compound & space group & functional & result \\
\hline
Mg2Sc6O & Fm-3m & MS1 & density of states within about 0.2 eV of the Fermi energy 0.939 states/eV per atom \\
Y$_2$ZrC$_3$ (yttrium zirconium carbide) & I4/mmm, #139 & DFT-HSE06 & stiffness matrix element C33 284.9 GPa; stiffness matrix element C44 83.93 GPa; Hill-averaged Poisson ratio 0.261; longitudinal wave velocity of the polycrystalline aggregate 6.913 km s⁻¹; transverse elastic wave velocity in the polycrystal 3.931 km s⁻¹; Debye temperature Θ$_D$ from the average sound velocity 527.2 K \\